DFT results

crystal; space group; case; method; remark; substitution energy [eV]
HfN₃TiZr; C2; O-for-N substitution (ON) (site 2 of 3), substituted fraction x = 1/15; vdW-DF-cx; doubtful: it includes the strain energy of another functional's geometry; -1.27
ordered Mg₀.₅Hg₀.₅S; P4̄m2; Al-for-Hg substitution (AlHg), substituted fraction x = 1/8; PBE; -; -1.41
HfSe₂Te₂Ti; P3m1; Sb-for-Te substitution (SbTe) (next to 3 Ti), substituted fraction x = 1/8; PBE+D3(BJ); -; 1.09
cubic gallium nitride; -; In-for-Ga substitution (InGa), substituted fraction x = 1/16; PBEsol; -; 1.55
C₅GeSi₅Sn; P3m1; Sb-for-Si substitution (SbSi) (site 1 of 5), substituted fraction x = 1/15; PBEsol; -; 3.32
Al₃PSb₂; Cm; Ge-for-P substitution (GeP), substituted fraction x = 1/5; PW91; doubtful: it includes the strain energy of another functional's geometry; 1.64
ordered Sn₀.₂₅Si₀.₇₅; P3m1; Ga-for-Sn substitution (GaSn), substituted fraction x = 1/9; r²SCAN+rVV10; doubtful: it includes the strain energy of another functional's geometry; -0.44
AlGaInO₆Sc; R3; Zn-for-Al substitution (ZnAl), substituted fraction x = 1/4; LDA; -; 6.17
TaMoO4; P-6m2; Ga substituting for Mo, 1 in 4; PBE; doubtful: it includes the strain energy of another functional's geometry; 4.07
AgNO2; Imm2; C substituting for N, 1 in 8; PET-OMat-S+D3(BJ) (machine-learned potential); doubtful: it relaxed to a cell whose proportions differ from the given one's by over 8%; -1.10
GeSSnTe; R3m; Bi-for-Ge substitution (BiGe), substituted fraction x = 1/7; rev-vdW-DF2; -; 0.52
CGe₂Si₃; P3m1; Sb-for-Ge substitution (SbGe) (site 1 of 2), substituted fraction x = 1/8; r2SCAN; doubtful: it includes the strain energy of another functional's geometry; 1.21
ordered Ge₀.₇Si₀.₃; Cm; Sb-for-Si substitution (SbSi) (next to 3 Ge and 1 Si), substituted fraction x = 1/9; PW91; doubtful: it includes the strain energy of another functional's geometry; 0.89
MoS₃TeW; P3m1; Cl-for-S substitution (ClS) (site 1 of 3), substituted fraction x = 1/12; LDA; doubtful: it includes the strain energy of another functional's geometry; 1.48
AlN₃Sc₂; P3̄m1; O-for-N substitution (ON) (next to 3 Al and 3 Sc), substituted fraction x = 1/12; SevenNet-0+D3(BJ) (machine-learned potential); -; -3.01
Mo₄NbP₆Ta; Cm; S-for-P substitution (SP) (site 2 of 3), substituted fraction x = 1/12; PBEsol; -; 0.27
AsAu₃S₃; R3c; Zn-for-As substitution (ZnAs), substituted fraction x = 1/4; PBE; doubtful: it includes the strain energy of another functional's geometry; 0.43
C₂SiV; P3m1; In-for-Si substitution (In(Si)) (site 2 of 2), substituted fraction x = 1/8; PBE; -; 3.07
CaCl2-type calcium bromide; Pnnm; Se-for-Br substitution (SeBr), substituted fraction x = 1/16; PBE+D4; -; 2.63
CHfNTi; R3m; Na-for-Hf substitution (NaHf), substituted fraction x = 1/7; PET-MAD-S 1.6 (machine-learned potential); -; 4.23
cubic zirconium oxysulfide; -; Cl-for-S substitution (ClS), substituted fraction x = 1/8; PET-OMat-S (machine-learned potential); -; -0.28
bixbyite indium oxide; Ia3̄; Sn-for-In substitution (SnIn) (site 2 of 2), substituted fraction x = 1/16; PBEsol+D3(BJ); doubtful: it includes the strain energy of another functional's geometry; -0.03
Sc2InN3; I4/mmm; C substituting for N (next to 4 In and 2 Sc), 1 in 15; PBEsol; doubtful: it includes the strain energy of another functional's geometry; 3.54
Cd3ZnSe3Te; P3m1; Bi substituting for Te, 1 in 4; MACE-MPA-0 (machine-learned potential); -; 1.58
AsCl₅Mg₄; P31m; S-for-Cl substitution (SCl) (site 2 of 2), substituted fraction x = 1/15; PBEsol; -; 2.27
Al₂LaO₆Y; R32; Cd-for-Al substitution (CdAl), substituted fraction x = 1/8; PET-OMat-S (machine-learned potential); -; 7.17
AlMoRu₂; Fm3̄m; In-for-Al substitution (InAl), substituted fraction x = 1/8; AM05; doubtful: it includes the strain energy of another functional's geometry; 1.87
CNTiZr; R3m; B-for-C substitution (BC) (next to 3 Ti and 3 Zr), substituted fraction x = 1/8; PBEsol; -; 0.99
4H-SiC; P63mc; Sb substituting for Si (site 2 of 2), under +1.2% of biaxial strain in the (0001) plane, 1 in 16; PBE; doubtful; 4.53
FeNi₆Pt; Fm3̄m; Co-for-Fe substitution (CoFe), substituted fraction x = 1/4; PET-OMat-S (machine-learned potential); -; 0.42
Pt2TlS3; P-3m1; Pb substituting for Tl, 1 in 6; PBE; doubtful; 0.66
Mg2ZnS3; Immm; Au substituting for Zn, 1 in 5; PBEsol; doubtful: it includes the strain energy of another functional's geometry; 2.00